First-principles data

r²SCAN with HSE06 band edges predicts that Zn at an interstitial site (Znᵢ) in rhombohedral barium titanate [R3m, #160] (remark: a lower state may be missing; a further charge may be stable) has an upper limit of the stable charge-state range of 2 e and a lowest stable net charge of 0.00 e.

r2SCAN gives W substituting for Al at the Σ3 (111)[11̄0] symmetric tilt grain boundary in CsCl-type NiAl (segregant areal density 7.04 nm^-2) a d_min(W-Ni) of 2.62 Å, a d_min(W-Al) of 2.92 Å, a Bader partial charge on the W solute of 0.51 e and a segregation-induced normal expansion of the grain boundary, relative to the undecorated boundary of 0.09 Å.

r²SCAN+rVV10 on rescaled r²SCAN geometries predicts that F at an interstitial site (Fᵢ) in hexagonal MoC (molybdenum monocarbide) [P6̄m2, #187] (1 bar F₂ atmosphere, in the absence of compound formation) (remark: not checked against measurements) has a log₁₀ c_eq (dissolved F atoms per host atom, T = 100 °C) of -31.6, a log₁₀ c_eq (dissolved F atoms per host atom, T = 400 °C) of -19.5 and a log₁₀ c_eq (dissolved F atoms per host atom, T = 800 °C) of -13.7.

r2SCAN predicts that the O vacancy next to Y incorporated on the Hf sublattice (VO–YHf) in zircon-type hafnium silicate (ground-state configuration in each charge state) (remark: not checked against measurements) has a (+1/-1) charge transition level above the VBM of 2.76 eV, a pressure coefficient of the (+1/-1) charge transition level with respect to the valence band edge of -10 meV/GPa and a pressure coefficient of E_C − ε(+1/-1) of 34 meV/GPa.

r²SCAN+rVV10 gives the reaction Ge-S + HCl → Ge-Cl + H-S of one molecule with one Ge-S bond in amorphous GeS2 (at one 2.34 Å bond picked for a low transition state, with the attacked Ge bonded to 2 S, and the leaving S to 2 Ge at an angle of 83° to the bond, with the molecule beside it, before it reacts) (remark: a learned potential made the glass) a net atomic charge on the attacked Ge (Bader) of 0.90 e, a net Bader charge on the departing S of -0.76 e, a QTAIM charge of the molecule's Cl atom of -0.39 e and an AIM charge on the hydrogen atom being transferred of 0.33 e.

rev-vdW-DF2 gives the band of the Si-H stretch of SiH bonded to three Si (the lower in wavenumber of 2 such; 3 modes per cell) at the reacting site after the step Si-H* + Hf(MeCp)2Me(OMe) → Si-Hf(MeCp)2(OMe)* + CH4 on H-terminated Si(100)-(2×1) (one H per dimer atom) (1.2 nm² per periodic cell) (remark: the product may have lower forms) a harmonic band position averaged over modes with intensities as weights of 2060 cm-1.

r2SCAN gives Al on Ag's site in Ag [Fm-3m] a net Bader charge of aluminum of 0.99 e, a local magnetic moment on Al of 0 Bohr magnetons and a shortest Al-Ag interatomic distance of 2.87 Å.

r²SCAN molecular dynamics gives one impact of a neutral 25 eV Ar atom on α-cristobalite SiO2(101) with 4.9 Si-H per nm² (incident along the normal, on a line that passes 0.66 Å from H 0.8 Å above the top and 1.16 Å from Si 0.5 Å below the top, slab at 0 K) (remark: not checked against measurements; the total energy wasn't well conserved; one trajectory, not a mean) an exit energy of the reflected Ar of 1.95 eV, a reflected Ar energy as a percentage of its incident energy of 7.8 %, an energy along the normal that the H ejected from the front lacks to escape of 0.21 eV and a lateral kinetic energy of the H ejected from the front (as it comes clear) of 0.20 eV.

PBEsol predicts that the Nb_3 cluster on a 1T-PtSe₂ monolayer (lowest-energy structure found, unreacted with the surface) (remark: the same calculation in r2SCAN+rVV10 missed its lab check; rests on an intact structure that is metastable against reacting with the surface) has a per-atom energy with the bulk metal as zero of 2.41 eV.

r²SCAN on r²SCAN+rVV10 geometries predicts that a free-standing (201) slab of antipolar orthorhombic (Pbca) HfO₂ with 8 cation layers (orientation given for a 10.0 × 5.2 × 5.0 Å bulk cell, each surface carrying 6 adsorbed H₂O per 74 Å²) (remark: not checked against measurements; some molecules are loosely bound and turn easily; sensitive to the arrangement of H) has a magnitude of the vacuum-level offset between the two faces of 0.00 eV.

LDA gives a periodic (110) heterostructure of alternating BaTiO₃ and CaTiO₃ perovskite layers (alternating 1 and 1 cation planes, zero stress) (remark: not checked against measurements; functionals give different forms of the perovskite cell) a ΔE_f w.r.t. 0.5 BaTiO₃ + 0.5 CaTiO₃ (both perovskite) of 203.9 meV per formula unit.

DD-PBE0 on r²SCAN geometries predicts that gallium interstitial in amorphous ZrO₂ (total charge +3, E_F halfway between the band edges, sample mean over cells with the metal at each cell's lowest-energy site) (remark: not checked against measurements; a learned potential made the glass) has a solution energy with a gas-phase Ga atom as reference of -4.74 eV.

r²SCAN+rVV10 on rev-vdW-DF2 geometries predicts that an ordered monolayer of the alcohol C18H38O (R-OH → RO* + ½ H2, R = octadecyl) on clean RuAl(110) surface (areal density 3.99 nm⁻², 1-molecule supercell) (remark: not checked against measurements; r2SCAN+rVV10's magnetism here may be an artefact) has a per-molecule reaction energy ΔE_r (from the uncoated surface and gaseous reactant, ΔE_r < 0 favorable) of -2.59 eV and a work function of the surface without the monolayer of 4.81 eV.

r²SCAN+rVV10 gives a loss peak (mostly the N-H stretch of NH bonded to two Si) in the infrared difference spectrum (after less before, reacting groups only, field normal to the surface, 20 cm-1 line width) of the step N-H* + HfCl4 → N-HfCl3* + HCl on β-Si₃N₄(101̄0) with 4.5 NH₂/nm² and 4.5 NH/nm² (1.3 nm² per periodic cell) (remark: such values missed their lab check in r2SCAN+rVV10; the product may have lower forms) a harm. freq. of 3534 cm-1.

r²SCAN molecular dynamics predicts that the recoil ejection of SiF3 from the surface of Si₀.₅Ge₀.₅(100)(2×1) with one H at each end of every dimer, after taking up 4.9 × 10¹⁴ HF/cm² (1.22 nm² cell, 0 K, one simulation of a 4.797 eV kick along the outward normal to the whole SiF₃ unit, which is anchored by 1 Si-Ge bond and whose Si sits 1.44 Å below the top atom) (remark: may be off, as the trajectory didn't conserve energy well) has a PE gain (t = 170.8 fs) of 3.06 eV and a PE gain (t = 227.8 fs) of 3.49 eV.

transition-state theory with Eckart tunneling on r²SCAN-D4//ωB97X-D3(BJ) predicts that the reaction of Pt(NH₂)₃F₃ with NH₃ to form Pt(NH₂)₄F₂ and HF in the gas phase (remark: the same calculation in ωB97M-V missed its lab check on rates; spin-contaminated; part of the path wasn't followed, so the barrier may be higher) has a log10(k_∞/cm³ molecule⁻¹ s⁻¹) at 100 °C of -22.4, a log10(k_∞/cm³ molecule⁻¹ s⁻¹) at 200 °C of -20.8, a log10(k_∞/cm³ molecule⁻¹ s⁻¹) at 300 °C of -19.7 and a log10(k_∞/cm³ molecule⁻¹ s⁻¹) at 400 °C of -19.0.

r2SCAN gives the nearest metal to an H on metal at an O vacancy holding two H (charge +2) in In-Ga-Zn oxide (amorphous, 4:1:1 metal atomic ratio) (remark: such values missed their lab check, which had only other elements; a learned potential made the glass; some sites aren't minima in HSE06; some sites include a lasting rearrangement of the glass) an unsigned ¹¹⁵In QCC (C_Q), avg. of 6 In sites of 179 MHz, a minimum magnitude of the ¹¹⁵In quadrupolar coupling constant C_Q over 6 In sites of 102 MHz, a maximum magnitude of the ¹¹⁵In quadrupolar coupling constant C_Q over 6 In sites of 285 MHz, a ¹¹⁵In NQCC (C_Q) magnitude scatter (1σ, N = 6 In sites) of 87 MHz, a size of the quadrupole coupling C_Q of ¹¹⁵In, mean over the 3 sites where it's bonded to 4 O and 1 H of 252 MHz and a size of the quadrupole coupling C_Q of ¹¹⁵In, mean over the 3 sites where it's bonded to 5 O and 1 H of 106 MHz.

DD-PBE0 predicts that an interstitial O2 molecule in amorphous Ga-Zn oxide (Ga:Zn = 2:1) (mean over sites beside voids) (remark: a learned potential made the glass; not checked against measurements, and a related check on crystals missed) has a (0/-2) charge transition level below the CBM of 1.48 eV, a (0/-1) charge transition level below the CBM of 1.55 eV and a (-1/-2) charge transition level below the CBM of 1.41 eV.

RPBE on r²SCAN geometries gives platinum interstitial in amorphous W₃₉Si₂₃N₃₈ (initial guess: largest voids, structure relaxed, mean across sites) (remark: the same calculation in r2SCAN missed its lab check; a learned potential made the glass; single hops understate the barrier to diffusion) an activation energy of the lowest-barrier elementary jump of 1.44 eV and a saddle-point solution energy of the lowest-barrier hop vs. bulk Pt of 1.64 eV.

r2SCAN gives the Σ5 (310)[001] symmetric tilt coincidence-site-lattice boundary in CsCl-type IrAl with Mo occupying the Al site (areal solute density 1/0.85 nm⁻²) (remark: not checked against measurements) a change in ideal work of separation per segregant atom, Rice-Wang thermodynamic model, segregant remaining at its as-fractured site (negative if embrittling) of 0.96 eV, a change in work of separation per unit area (solute left in its as-cleaved position) of 0.18 J/m² and a surface segregation energy from a substitutional site in bulk IrAl, solute left at its as-cleaved site (negative if bound) of -0.88 eV.

HISS gives nitrogen substituting for oxygen near the interface of amorphous SiO₂ on amorphous InGaZnO₄ (in the amorphous InGaZnO₄, 1.1 Å away from interface 2) (remark: one site in one model; a metastable level in HSE06; the same calculation in HSE06 missed its lab check) a trap energy E_T − E_V for the 0/-1 transition, with respect to the a-InGaZnO₄ valence band of 1.88 eV.

optB88-vdW//rev-vdW-DF2 gives HBr adsorbed on the Br-precovered (6.5 nm⁻²), Si-terminated (112) surface of tetragonal MoSi₂ (slab cell with a surface area of 1.24 nm²) (remark: the same calculation in rev-vdW-DF2 missed its lab check on clean surfaces; the surface itself rearranges; the layer has a lower arrangement that the search missed) an adsorption energy (negative values indicate binding) of -0.28 eV and an adsorption energy penalty vs. the clean surface (positive = weaker binding) of 0.06 eV.

harmonic transition-state theory on r²SCAN+rVV10//rev-vdW-DF2 predicts that the reaction Hf(N(CH3)2)3(NH)* → Hf(HN(CH3)2)(N(CH3)2)2N* on Hf/N-terminated HfN(100) (remark: the same calculation in rev-vdW-DF2 missed its lab check on barriers) has a 200 °C forward rate constant, log10(k/s⁻¹) of -6.4, a 300 °C forward rate constant, log10(k/s⁻¹) of -3.3, a 400 °C forward rate constant, log10(k/s⁻¹) of -1.1 and a log10(k_−1/s⁻¹), reverse step, T = 300 °C of 5.6.

PBEsol + harmonic transition-state theory on rescaled r²SCAN geometries and vibrations predicts that C migration by the interstitial mechanism in Ta2N [P-31m] (at rest C takes a site of N and pushes that atom out, in the fastest direction, within the (001) plane) (remark: not checked against measurements; the lowest interstitial has a host atom off its site, which may take a high barrier to reach; in the undisturbed crystal it would dissolve less, bind to vacancies more strongly and perhaps move faster; reaching this path from the most stable site may cost more) has a log10 of the diffusion coefficient in m²/s at 100 °C of -51.7, a log10 of the diffusion coefficient in m²/s at 400 °C of -31.9, a log10 of the diffusion coefficient in m²/s at 800 °C of -22.8, an Arrhenius activation energy E_a of diffusion at 400 °C of 3.29 eV and a common logarithm of the diffusion frequency factor D₀ in m²/s at 400 °C of -7.3.